YSb₃S₆ (#11)
functional: DD-RSH-CAM with spin-orbit coupling
theoretical E_g: 1.57 eV

Cu₅Pt₅Sr₂ (#65), (001) face, slab: large
functional: RPBE
RPBE ΔE_ads(*O): 0.22 eV

Zr₈Hf₇RhO₃₂ (#1)
functional: HSE06
theoretical E_g: 2.25 eV

Sr₂P₂Se₆ (#14)
functional: HSE06
hole Fermi surface complexity factor (HSE06): 1.2
m_h* in the lightest direction (HSE06): 1.49 m_e
largest principal hole effective mass (HSE06): 3.24 m_e
HSE06 minimum direct VB1–VB2 splitting near the VBM: 0.00 eV
assured N_v*K* for holes (HSE06): 1.0
assured hole density-of-states effective mass (HSE06): 1.81 m_e